| Compound | Case | Method | Result |
|---|---|---|---|
| single Cr atom on suspended 1H-MoS2 monolayer with a 21.8° 5-7 tilt grain boundary having Mo-Mo bonds | at the highest point of the minimum-energy path through the sheet | r²SCAN+rVV10 | distance from the sheet's mid-plane 0.07 Å; Bader charge of Cr 0.91 e; shortest Cr-S distance 2.33 Å; shortest Cr-Mo distance 2.36 Å; deformation energy of the sheet 1.71 eV |
| Cs adatom on suspended graphene with a double vacancy in which 4 of the edge carbons are substituted by N | at the highest point of the minimum-energy path through the sheet | r²SCAN+rVV10 | distance from the sheet's mid-plane 0.00 Å; Bader charge of Cs 0.90 e; Hirshfeld moment of Cs 0.09 μB; net spin moment 1 μB; shortest Cs-N distance 2.43 Å; shortest Cs-C distance 2.87 Å |
| one Pt atom on free-standing pristine monolayer 1T-PtS2 | at the transition state for passing through | r²SCAN+rVV10 | distance from the sheet's mid-plane 0.24 Å; Bader charge of Pt 0.19 e; Hirshfeld moment of Pt 0.00 μB; net spin moment 0 μB; shortest Pt-S distance 2.27 Å; shortest Pt-Pt distance 2.42 Å |
| one Pd atom on a suspended graphene membrane with two adjacent carbon atoms missing | at the highest point of the minimum-energy path through the sheet | r²SCAN+rVV10 | distance from the sheet's mid-plane 0.00 Å; Bader charge of Pd 0.56 e; Hirshfeld moment of Pd 0.00 μB; net spin moment 0 μB; shortest Pd-C distance 1.95 Å; deformation energy of the sheet 3.36 eV |